compound	system	theory	remark	result
gas-phase reaction AsH2Et → AsH3 + C2H4	-	ωB97M(2)//PBE0-D3(BJ)	not checked against measurements	298 K reaction enthalpy 100.8 kJ mol⁻¹
Zn/Si co-doped rocksalt AlN with 16.7% Zn and 16.7% Si on the cation sites	fully relaxed, single Al₃₂Zn₈Si₈N₄₈ SQS	PBEsol	the same calculation in r2SCAN+rVV10 missed its lab check	ΔE relative to wurtzite 386.7 meV per formula unit
gas-phase reaction AlH2(N(CH3)2) → AlH(N(CH3)2) + H	-	a collision-limit estimate on r²SCAN-D4//PBE0-D3(BJ) with Lindemann falloff	not checked against measurements	log10 of the upper limit to the rate constant in s⁻¹ at 300 °C in 100 Pa of N₂ -14.1
amorphous HfO₂ (6.7 F nm⁻²)	reaction Hf* + F* + SiCl4(g) → HfCl* + SiFCl3(g) at a top Hf atom (originally bonded to 5 F and 1 O), surface area of 1.19 nm² per cell	rev-vdW-DF2//r²SCAN+rVV10	not checked against measurements; one patch of a glass that a learned potential made; the surface is metastable, as it has a lower form	reaction energy ΔE for taking up the ligand -0.23 eV
adsorbed Mo(CH₃NCH₂)(N(CH₃)₂) on Mo(321)	-	rev-vdW-DF2	-	shortest bond from adsorbate Mo to surface Mo 2.48 Å; closest C(ads)–Mo(surf) contact 2.34 Å; closest N(ads)–Mo(surf) contact 2.12 Å; Mo–C bond distance in the adsorbate 2.37 Å; d_max(C-N) within the adsorbate 1.48 Å; Mo–N bond distance in the adsorbate 2.13 Å
the fcc Ir(111) / 2 atomic planes of bcc Mo(110) / fcc Ir(111) junction	listed from the bottom up, matched at 15:14:15 surface cells, strained by up to 1.4%, each crystal's close-packed rows turned from the last one's by 11° then 11°, the two leads aligned	r²SCAN	an idealized interface; a layer is distorted or partly rebuilt; a lower structure may exist	plane-to-plane distance from the lowest molybdenum layer to the iridium layer directly beneath it 2.17 Å; shortest Ir-Mo nearest-neighbor distance between the lower Ir slab and the Mo 2.63 Å
amorphous In-Ga-Zn oxide (In:Ga:Zn = 1:3:2)	Zn atom (bonded to 4 O; to 5 O without the defect; 2.32 Å from the defect) at an O vacancy holding two H (charge 0; as two H on metals; the missing O was bonded to 1 In, 1 Ga and 2 Zn; nearest metals Zn at 1.7 Å, Ga at 1.9 Å, Zn at 2.3 Å, In at 2.4 Å and Zn at 3.5 Å)	r²SCAN	not checked against measurements; a learned potential made the glass; with the core hole its sign may differ	initial-state chemical shift of the Zn 1s binding energy from its mean in the defect-free film 0.47 eV; change in the atom's initial-state Zn 1s binding energy on introducing the defect 0.55 eV
amorphous Al₂O₃ surface at a coverage of 7.2 F atoms per nm²	surface Al atom (bonded to F and 4 O, and to N of the adsorbate; 1.6 Å below the adsorbate-free surface's top heavy atom) beside intact adsorbed trisilylamine, surface coverage 0.90 nm⁻²	HSE06 ΔSCF on r²SCAN+rVV10 geometries	its lab check passed, but had no case like this; one small patch, and a learned potential made the glass; the surface is metastable, as it has a lower form; its calibration, in a metal, may not carry over	Al 2p3/2 XPS binding energy referred to the vacuum level of the surface before adsorption and calibrated to a single measured peak 81.74 eV
amorphous Ga-Zn oxide (Ga:Zn = 2:1)	Zn atom (neighbours O at 1.92, 1.94, 1.98 and 2.08 Å; nearest metal Ga at 2.90 Å; 6.51 Å from the defect) at an O vacancy holding one H (charge 0; as H on metal; the missing O was bonded to 2 Ga and 1 Zn; nearest metals Zn at 1.6 Å, Ga at 1.9 Å, Ga at 2.2 Å, Zn at 3.3 Å and Zn at 3.6 Å)	HSE06 on r²SCAN geometries	not checked against measurements; a learned potential made the glass; the isotropic part lacks core polarization; this form is never the stable one in HSE06	a_iso(⁶⁷Zn) 8.7 MHz; smallest-magnitude principal value of the ⁶⁷Zn hyperfine tensor 8.0 MHz; ⁶⁷Zn hyperfine principal value (intermediate in magnitude) 8.2 MHz; principal ⁶⁷Zn HFCC (largest in magnitude) 9.9 MHz
single copper adatom on copper (111) with nickel on a quarter of the top-layer lattice sites	-	transition-state theory on RPBE with r²SCAN+rVV10's prefactor	not checked against measurements; the added element's arrangement is assumed	adatom hop rate per path along the easy diffusion direction at 25 °C 1.6e+09 s⁻¹; adatom hop rate per path along the easy diffusion direction at 100 °C 6.7e+09 s⁻¹; adatom hop rate per path along the easy diffusion direction at 250 °C 3.4e+10 s⁻¹; adatom hop rate per path along the easy diffusion direction at 400 °C 8.4e+10 s⁻¹
Ga DB (As_2O back-bonded) near Al₂O₃/In₀.₅Ga₀.₅As(001) with cation termination	0.5 Å into the In0.5Ga0.5As from interface 1, the upper cation-terminated (001) face of In0.5Ga0.5As against Al2O3, total charge 0, reaction: Ga• + H2O → Ga-OH + H	r²SCAN	one path at one site in one model; the released atom ends up bonded, not free; not checked against measurements	transition-state energy relative to the isolated neutral dangling bond and gas-phase H₂O 0.42 eV
2×1-reconstructed Si(100) with both atoms of each dimer terminated by one H apiece	reaction Si-H* + Ru(cymene)(chd) → Si-Ru(chd)(cymene·H)* (Ru(cymene)(chd) = (1,3-cyclohexadiene)(p-cymene)ruthenium), cell footprint 1.18 nm², gas pressure set to 10 Pa	transition-state theory on r²SCAN+rVV10	this method missed its lab check on sticking probabilities; a higher saddle may lie on the way; a lower path may exist; crowded by its periodic images; with estimated vibrations	log10 of the frequency factor for reaction of the adsorbed molecule in s⁻¹ at 250 °C 13.0; log10 of the rate constant from the adsorbed state in s⁻¹ at 250 °C 3.7